Q: What does r2SCAN give for Mn diffusion via vacancies in vanadium nitride VN (P-6m2, #187) (N-site species + V_N pair, chemical-potential range cut off by elemental precipitation or spontaneous vacancies, stability against other compounds not imposed) (remark: this method missed its lab check; a lower path may be missing; diffusion in real samples may be far faster)?
A: The activation energy of diffusion with equilibrium vacancies (V-rich) is 4.03 eV and the activation energy of diffusion with equilibrium vacancies (N-rich) is 6.74 eV.

Q: What does r2SCAN give for Fe diffusion via vacancies in tantalum carbide TaC (Fm-3m, #225) (C-site species + V_C pair, chemical-potential range cut off by elemental precipitation or spontaneous vacancies, stability against other compounds not imposed) (remark: this method missed its lab check; diffusion in real samples may be far faster)?
A: The activation energy of diffusion with equilibrium vacancies (Ta-rich) is 2.29 eV and the activation energy of diffusion with equilibrium vacancies (C-rich) is 2.92 eV.

Task: estimate the PBEsol on r²SCAN geometries result for Mn diffusion via vacancies in intermetallic NbAl₃ (I4/mmm, #139) (Al-site species + V_Al pair, chemical-potential range cut off by elemental precipitation or spontaneous vacancies, stability against other compounds not imposed) (remark: the same calculation in r2SCAN missed its lab check; diffusion in real samples may be far faster).
Answer: activation energy of diffusion with equilibrium vacancies (Nb-rich) 3.03 eV and activation energy of diffusion with equilibrium vacancies (Al-rich) 3.60 eV

Task: estimate the PBEsol on r²SCAN geometries result for In diffusion via vacancies in intermetallic ScAl (Pm-3m, #221) (In_Sc + V_Sc start, lowest-energy pair with In on the Al site, rich limits from the elemental phases or spontaneous vacancy formation, competing phases ignored) (remark: the same calculation in r2SCAN missed its lab check; the whole cell distorts, so it may depend on the cell's size; an upper bound; diffusion in real samples may be far faster).
Answer: activation energy of diffusion with equilibrium vacancies (Sc-rich) 2.71 eV and activation energy of diffusion with equilibrium vacancies (Al-rich) 1.77 eV

Q: What does RPBE on r²SCAN geometries give for K diffusion via vacancies in molybdenum phosphide MoP (P-6m2, #187) (Mo-site species + V_Mo pair, chemical-potential range cut off by elemental precipitation or spontaneous vacancies, stability against other compounds not imposed) (remark: the same calculation in r2SCAN missed its lab check; a structure wasn't relaxed in its final electronic state; an upper bound; diffusion in real samples may be far faster)?
A: The activation energy of diffusion with equilibrium vacancies (Mo-rich) is 5.36 eV and the activation energy of diffusion with equilibrium vacancies (P-rich) is 4.10 eV.

Task: estimate the r2SCAN result for K diffusion via vacancies in tungsten silicide WSi₂ (I4/mmm, #139) (Si-site species + V_Si pair, chemical-potential range cut off by elemental precipitation or spontaneous vacancies, stability against other compounds not imposed) (remark: this method missed its lab check; may not be converged with the cell's size; diffusion in real samples may be far faster).
Answer: activation energy of diffusion with equilibrium vacancies (W-rich) 1.96 eV and activation energy of diffusion with equilibrium vacancies (Si-rich) 2.43 eV

Task: estimate the r2SCAN result for Sc diffusion via vacancies in intermetallic RhAl (Pm-3m, #221) (Al-site species + V_Al pair, chemical-potential range cut off by elemental precipitation or spontaneous vacancies, stability against other compounds not imposed) (remark: this method missed its lab check; diffusion in real samples may be far faster).
Answer: activation energy of diffusion with equilibrium vacancies (Rh-rich) 2.23 eV and activation energy of diffusion with equilibrium vacancies (Al-rich) 4.01 eV

Q: What does RPBE on r²SCAN geometries give for Ru migration by the vacancy mechanism in AuAl2 (Fm-3m) (on Al's site, paired with a vacancy of Al, rich limits set by the pure elements or spontaneous vacancies, ignoring other compounds) (remark: the same calculation in r2SCAN missed its lab check; an upper bound; diffusion in real samples may be far faster)?
A: The activation energy of diffusion with equilibrium vacancies (Au-rich) is 1.53 eV and the activation energy of diffusion with equilibrium vacancies (Al-rich) is 2.16 eV.

Task: estimate the PBEsol on r²SCAN geometries result for Os migration by the vacancy mechanism in MoC (P-6m2) (on Mo's site, paired with a vacancy of Mo, rich limits set by the pure elements or spontaneous vacancies, ignoring other compounds) (remark: the same calculation in r2SCAN missed its lab check; diffusion in real samples may be far faster).
Answer: activation energy of diffusion with equilibrium vacancies (Mo-rich) 9.55 eV and activation energy of diffusion with equilibrium vacancies (C-rich) 9.10 eV

Q: What does PBEsol on r²SCAN geometries give for Rh diffusion via vacancies in intermetallic Ru₂Al₃ (I4/mmm, #139) (Rh_Al + V_Al start, lowest-energy pair with Rh on the Ru site, rich limits from the elemental phases or spontaneous vacancy formation, competing phases ignored) (remark: the same calculation in r2SCAN missed its lab check; an upper bound; diffusion in real samples may be far faster)?
A: The activation energy of diffusion with equilibrium vacancies (Ru-rich) is 2.71 eV and the activation energy of diffusion with equilibrium vacancies (Al-rich) is 3.83 eV.

Task: estimate the RPBE on r²SCAN geometries result for Mg diffusion via vacancies in titanium silicide TiSi₂ (Cmcm, #63) (on the Si site, paired with a V_Si, axes a < c < b, rich limits from the pure elements or spontaneous vacancy formation, competing phases ignored) (remark: the same calculation in r2SCAN missed its lab check; diffusion in real samples may be far faster).
Answer: activation energy of diffusion with equilibrium vacancies (Ti-rich) 0.65 eV and activation energy of diffusion with equilibrium vacancies (Si-rich) 1.34 eV

Q: What does r2SCAN give for Ni diffusion via vacancies in Ag (Fm-3m, #225) (Ag-site substitutional–vacancy pair, vacancy also on the Ag site) (remark: this method missed its lab check on differences between solutes)?
A: The activation energy of diffusion with equilibrium vacancies is 1.64 eV and the activation energy of diffusion at a fixed vacancy concentration is 0.80 eV.

Task: estimate the r2SCAN result for Mg diffusion via vacancies in titanium silicide Ti₅Si₃ (P6₃/mcm, #193) (Ti-site species + V_Ti pair, chemical-potential range cut off by elemental precipitation or spontaneous vacancies, stability against other compounds not imposed) (remark: this method missed its lab check; a structure wasn't relaxed in its final electronic state; diffusion in real samples may be far faster).
Answer: activation energy of diffusion with equilibrium vacancies (Ti-rich) 5.60 eV and activation energy of diffusion with equilibrium vacancies (Si-rich) 4.30 eV

Task: estimate the optB86b-vdW on r²SCAN geometries result for Ru migration by the vacancy mechanism in OsAl (Pm-3m) (on Al's site, paired with a vacancy of Al, rich limits set by the pure elements or spontaneous vacancies, ignoring other compounds) (remark: the same calculation in r2SCAN missed its lab check; an upper bound; diffusion in real samples may be far faster).
Answer: activation energy of diffusion with equilibrium vacancies (Os-rich) 5.66 eV and activation energy of diffusion with equilibrium vacancies (Al-rich) 6.40 eV

Task: estimate the optB86b-vdW on r²SCAN geometries result for Rh diffusion via vacancies in titanium carbide TiC (Fm-3m, #225) (C-site species + V_C pair, chemical-potential range cut off by elemental precipitation or spontaneous vacancies, stability against other compounds not imposed) (remark: the same calculation in r2SCAN missed its lab check; diffusion in real samples may be far faster).
Answer: activation energy of diffusion with equilibrium vacancies (Ti-rich) 2.10 eV and activation energy of diffusion with equilibrium vacancies (C-rich) 2.96 eV

Q: What does optB86b-vdW on r²SCAN geometries give for Na diffusion via vacancies in tantalum nitride TaN (P-6m2, #187) (Ta-site species + V_Ta pair, chemical-potential range cut off by elemental precipitation or spontaneous vacancies, stability against other compounds not imposed) (remark: the same calculation in r2SCAN missed its lab check; a structure wasn't relaxed in its final electronic state; diffusion in real samples may be far faster)?
A: The activation energy of diffusion with equilibrium vacancies (Ta-rich) is 5.82 eV and the activation energy of diffusion with equilibrium vacancies (N-rich) is 3.15 eV.

Q: What does r2SCAN give for Al diffusion via vacancies in ruthenium silicide RuSi (Pm-3m, #221) (Ru-site species + V_Ru pair, chemical-potential range cut off by elemental precipitation or spontaneous vacancies, stability against other compounds not imposed) (remark: this method missed its lab check; may not be converged with the cell's size; an upper bound; diffusion in real samples may be far faster)?
A: The activation energy of diffusion with equilibrium vacancies (Ru-rich) is 4.62 eV and the activation energy of diffusion with equilibrium vacancies (Si-rich) is 4.35 eV.

Q: What does r2SCAN give for Ti diffusion via vacancies in intermetallic Mo₃Al (Pm-3n, #223) (Mo-site species + V_Mo pair, chemical-potential range cut off by elemental precipitation or spontaneous vacancies, stability against other compounds not imposed) (remark: this method missed its lab check; an upper bound; diffusion in real samples may be far faster)?
A: The activation energy of diffusion with equilibrium vacancies (Mo-rich) is 6.81 eV and the activation energy of diffusion with equilibrium vacancies (Al-rich) is 6.46 eV.

Q: What does optB86b-vdW on r²SCAN geometries give for Co diffusion via vacancies in Al (Fm-3m, #225) (Al-site substitutional–vacancy pair, vacancy also on the Al site) (remark: the same calculation in r2SCAN missed its lab check on differences between solutes)?
A: The activation energy of diffusion with equilibrium vacancies is 1.87 eV and the activation energy of diffusion at a fixed vacancy concentration is 1.35 eV.

Q: What does RPBE on r²SCAN geometries give for Ru migration by the vacancy mechanism in Ni2Si (Pnma) (on Ni's site, paired with a vacancy of Ni, axes b < a < c, rich limits set by the pure elements or spontaneous vacancies, ignoring other compounds) (remark: the same calculation in r2SCAN missed its lab check; diffusion in real samples may be far faster)?
A: The activation energy of diffusion with equilibrium vacancies (Ni-rich) is 2.37 eV and the activation energy of diffusion with equilibrium vacancies (Si-rich) is 1.59 eV.

Task: estimate the optB86b-vdW on r²SCAN geometries result for K diffusion via vacancies in tantalum silicide TaSi₂ (P6₂22, #180) (Si-site species + V_Si pair, chemical-potential range cut off by elemental precipitation or spontaneous vacancies, stability against other compounds not imposed) (remark: the same calculation in r2SCAN missed its lab check; diffusion in real samples may be far faster).
Answer: activation energy of diffusion with equilibrium vacancies (Ta-rich) 1.88 eV and activation energy of diffusion with equilibrium vacancies (Si-rich) 2.56 eV

Task: estimate the r2SCAN result for Y diffusion via vacancies in hafnium nitride HfN (Fm-3m, #225) (Hf-site species + V_Hf pair, chemical-potential range cut off by elemental precipitation or spontaneous vacancies, stability against other compounds not imposed) (remark: this method missed its lab check; diffusion in real samples may be far faster).
Answer: activation energy of diffusion with equilibrium vacancies (Hf-rich) 5.53 eV and activation energy of diffusion with equilibrium vacancies (N-rich) 4.64 eV

Task: estimate the RPBE on r²SCAN geometries result for Na diffusion via vacancies in intermetallic RuTi (Pm-3m, #221) (Ru-site species + V_Ru pair, chemical-potential range cut off by elemental precipitation or spontaneous vacancies, stability against other compounds not imposed) (remark: the same calculation in r2SCAN missed its lab check; an upper bound; diffusion in real samples may be far faster).
Answer: activation energy of diffusion with equilibrium vacancies (Ru-rich) 6.20 eV and activation energy of diffusion with equilibrium vacancies (Ti-rich) 4.72 eV

Q: What does optB86b-vdW on r²SCAN geometries give for Ge migration by the vacancy mechanism in ZrB2 (P6/mmm) (on Zr's site, paired with a vacancy of Zr, rich limits set by the pure elements or spontaneous vacancies, ignoring other compounds) (remark: the same calculation in r2SCAN missed its lab check; may not be converged with the cell's size; diffusion in real samples may be far faster)?
A: The activation energy of diffusion with equilibrium vacancies (Zr-rich) is 9.22 eV and the activation energy of diffusion with equilibrium vacancies (B-rich) is 6.06 eV.